{"compound": "H2O on pristine rutile-type TiO2(110)", "system": "adsorbed without dissociation, 0.87/nm²", "method": "RPA@PBEsol//r²SCAN+rVV10", "remark": "depends on the slab's thickness", "energy of adsorption, negative when adsorption is favorable [eV]": -0.94}
{"compound": "amorphous SiO2 bearing 4.1 Si-CH3 per nm², with adsorbed MoOCl4", "system": "adsorbed without dissociation, 0.69/nm²", "method": "RPA+rSE@PBEsol//r²SCAN+rVV10", "remark": "not checked against measurements; one small patch, and a learned potential made the glass", "energy of adsorption, negative when adsorption is favorable [eV]": -0.56}
{"compound": "H2S adsorbate on the clean (0001) surface of cobalt", "system": "adsorbed without dissociation, 1.19/nm²", "method": "RPBE", "remark": "the same calculation in r2SCAN+rVV10 missed its lab check; at best metastable, as a reacted form is lower in r2SCAN+rVV10", "energy of adsorption, negative when adsorption is favorable [eV]": -0.18}
{"compound": "adsorbed Cr(CO)6 on Si(111):H with every surface Si site bearing one H", "system": "adsorbed without dissociation, 0.87/nm²", "method": "RPBE-D3//r²SCAN+rVV10", "remark": "not checked against measurements", "energy of adsorption, negative when adsorption is favorable [eV]": -0.31}